DFT results

Sr2AgAl (P21/m) by BEEF-vdW -> formation energy -0.2 eV per atom
KNaSrCaI6 (R3) by rMS-RPBEl (remark: doubtful: it includes the strain energy of another functional's geometry) -> formation energy -1.6 eV per atom